Q: What does HSE06 give for the (110) surface of chalcopyrite ZnSnN2 (I-42d) (10.0 Å film)?
A: The calculated lowest direct bandgap is 1.423 eV.

Task: estimate the r²SCAN+D4 result for Ga substituting for Si in Hg2SiTe4 (I-4) (1 in 5).
Answer: calculated largest eigenvalue gap in the neighborhood of the Fermi level 0.890 eV and calculated gap between the highest occupied and lowest unoccupied levels 0.000 eV

Q: What does r²SCAN give for the (110) surface of PtAuAgZn (P4mm) (4.1 Å film)?
A: The surface energy per unit area is 1.33 J/m2.

Task: estimate the TASK result for La substituting for Mo in 2H-MoTe2 (P63/mmc) (1 in 8).
Answer: total spin magnetic moment of the cell 3 Bohr magnetons and largest atomic spin magnetic moment 0.900 Bohr magnetons

Task: estimate the MS-PBEl result for a two-dimensional structure of InBiS (C2/m, #12) (N = 5 layers).
Answer: calculated lowest direct bandgap 0.833 eV

Task: estimate the PBEsol+SOC result for an Ag_Rh center (site 2 of 3) in IrRh₅Pt₄ (P4/mmm, #123) (x_Ag = 20%).
Answer: DOS within ~0.4 eV of EF 1.266 states/eV per atom

Q: What does PBEsol give for a neutral V_Rb center in RbK₄CuO₂Se (P4/mmm, #123) (36-atom supercell)?
A: The total spin magnetic moment of the cell is 0.999 Bohr magnetons and the largest atomic spin magnetic moment is 0.121 Bohr magnetons.

Task: estimate the r²SCAN+D4 result for a (010)-oriented surface of LiCaGaN₂ (P2₁/c, #14) (thickness t = 3.4 Å).
Answer: ionisation energy 4.14 eV

Task: estimate the MACE-MPA-0 (machine-learned potential) result for La substituting for Th in K2BaThS4 (P2/m) (1 in 4).
Answer: substitutional energy 0.48 eV

Q: What does rMS-RPBEl give for a neutral V_Mo center in Zr₂WMoC₄ (P2/m, #10) (32-atom supercell, referenced to the pure elements) (remark: doubtful: it includes the strain energy of another functional's geometry)?
A: The defect formation energy is 4.31 eV.

Task: estimate the LDA result for the (110) surface of VRhSb (F-43m) (10.6 Å film).
Answer: work function Φ 4.42 eV

Task: estimate the r²SCAN result for Fe substituting for V (site 2 of 3) in NbV3O8 (Cm) (11.1% Fe).
Answer: a 12.22 Å, b 3.738 Å, cell parameter along the c axis 6.607 Å, avg. dopant–NN distance (6 neighbors) 2.030 Å and volume change per atom 0.221 %